Calculated properties

## Os [P63/mmc], free-standing 0.81 nm diameter [2-1-10] nanowire, 10 atoms per repeat
RPBE on rescaled r²SCAN geometries results
remark: not checked against measurements
excess energy over the bulk crystal (0 K): 1.504 eV/atom
excess energy per nominal surface area (0 K): 3.41 J/m²

## InP, In vacancy defect (Vac(In)), in its lowest form at each charge
r2SCAN results
isotropic principal value of the elastic dipole (positive if it expands the crystal) (charge -3, Fermi level at the valence band top): -8.7 eV

## bare W(110) against amorphous Si3N4 having 4.3 NH2 and 4.3 NH sites per nm², initial uptake of dicarbonyl(methylcyclopentadienyl)(nitrosyl)molybdenum after the inhibitor bis(dimethylamino)dimethylsilane (100 Pa; a layer with a one-molecule gap in each cell wherever it stays), precursor at 10 Pa
transition-state theory on rev-vdW-DF2//r²SCAN+rVV10 (no better than guessing on published processes) results
remark: this method missed its lab check on sticking probabilities; first steps on ideal surfaces, not a film's selectivity; one patch of a glass that a learned potential made; the slab has a lower form; this approach missed its lab check on selectivity; uptake on W(110) may be too high
log10 of the uptake rate on W(110) over that on Si3N4 (150 °C): 12.9
log10 of the uptake rate on W(110) over that on Si3N4 (250 °C): 11.5
log10 of the uptake rate on W(110) over that on Si3N4 (350 °C): 10.5

## 4H-CSi, Pd dopant on a Si site (Pd(Si)), on the hexagonal site of Si, net spin 0 μB at charge +2 and 1 μB at charge +1
r2SCAN results
mass-weighted displacement ΔQ between the charge states (+2/+1): 0.69 amu^½ Å
largest displacement of an atom between the charge states (+2/+1): 0.08 Å

## amorphous In-Ga-Zn oxide (In:Ga:Zn = 5:1:3), O atom (bonded to 3 In; 1.91 Å from the defect) at interstitial H (charge +1; as a hydroxyl; nearest metals In at 2.3 Å, In at 2.5 Å, In at 2.6 Å, Ga at 2.6 Å and In at 3.2 Å)
LAK on r²SCAN geometries results
remark: such values missed their lab check; a learned potential made the glass
quadrupole coupling C_Q of ¹⁷O: 4.44 MHz

## (CH3)3CN adlayer on the Mo(111) surface, 1.2 nm² cell
rev-vdW-DF2 results
remark: a forced packing, past saturation
work function (5.0 per nm²): 2.99 eV
mean Bader charge per adsorbate (5.0 per nm²): -0.89 e

## amorphous indium gallium zinc oxide with an atomic ratio of In:Ga:Zn = 1:1:4, O atom (bonded to 4 Zn; 2.95 Å from the defect) at interstitial H (charge -1; as a hydroxyl; nearest metals Zn at 2.5 Å, Zn at 2.5 Å, Zn at 2.5 Å, Zn at 2.6 Å and Zn at 3.1 Å)
LAK on r²SCAN geometries results
remark: such values missed their lab check; a learned potential made the glass; metals trap two of the electrons, and in HSE06 such forms are almost never as stable as charge +1; the sign means little, as η is near 1
quadrupole coupling C_Q of ¹⁷O: 3.10 MHz

## otherwise hydrogen-covered GaN(0001) surface, reaction NH2* + H* → NH3(g) (recombinative desorption) at two neighbouring top atoms (Al-NH2 and Ga-H), H on three top atoms in four, 1.05 nm² cell
r²SCAN+rVV10 results
remark: not checked against measurements
reaction energy (to the separated products): 3.17 eV
reaction energy (to the adsorbed products, before desorption): 0.97 eV
desorption energy of the gaseous product: 2.20 eV

## SiH2 on (1×1)-H/Ru(0001), H at fcc sites, coverage 0.99 per nm², intact
RPBE results
remark: a bond of the surface opens
shortest bond from adsorbate Si to surface Ru: 2.38 Å

## amorphous indium gallium zinc oxide with an atomic ratio of In:Ga:Zn = 4:1:1, In atom (bonded to 5 O; 2.56 Å from the defect) at interstitial H (charge -1; as H on metal; nearest metals In at 1.9 Å, In at 2.2 Å, In at 2.5 Å, In at 2.6 Å and Zn at 3.2 Å)
r2SCAN results
remark: not checked against measurements; a learned potential made the glass; usually not the lowest form at this charge; includes a lasting rearrangement of the glass; without the cell's charged background, about 0.2 eV higher per unit of positive charge; with the core hole its sign may differ
initial-state In 1s binding-energy shift (relative to its element's mean in the defect-free film): -0.12 eV
initial-state In 1s binding-energy shift (relative to the same atom without the defect): 0.00 eV

## adsorbed molybdenum cluster of 4 atoms on single-layer MoTe2, lowest form found, unreacted with the surface
r²SCAN+rVV10 results
remark: this method missed its lab check; an atom lies within the surface; includes the cost of raising sunken adatoms to the surface
binding energy per atom against isolated adatoms (positive if bound): -0.51 eV
energy to detach one atom as an isolated adatom: 0.53 eV

## the gas-phase abstraction MoI4 + SiH3 → MoI3 + SiH3I
ωB97X-D3(BJ) results
Mo-I distance (reacting bond in the first reactant): 2.53 Å
Mo-I Mayer bond order (reacting bond in the first reactant): 1.28
Hirshfeld charge on the Mo in the first reactant: 0.34 e